Calculations on an O atom (bonded to 3 In and 1 Zn; 3.08 Å from the defect) at an O vacancy holding one H (charge -1; as H on metal; the missing O was bonded to 3 In; nearest metals In at 1.8 Å, In at 2.1 Å, In at 2.7 Å, In at 3.5 Å and In at 3.6 Å) in amorphous indium-zinc oxide (2:1 In:Zn) with LAK on r2SCAN geometries (remark: such values missed their lab check; a learned potential made the glass; it may ionize in a larger cell; metals trap two of the electrons, and in HSE06 such forms are almost never as stable as charge +1) yield an oxygen-17 quadrupolar coupling C_Q of -1.83 MHz.

Calculations on Mg substituting for Ru at the Σ3 (111)[1-10] symmetric tilt grain boundary in CsCl-type RuAl (1.62 solute atoms per nm²) with r2SCAN yield a closest Mg-Al approach of 2.69 Å, a closest Mg-Ru approach of 2.85 Å, a QTAIM (Bader) atomic charge of the Mg solute of 1.59 e and a Δδ<sub>n</sub> (normal expansion, relative to clean GB) of 0.05 Å.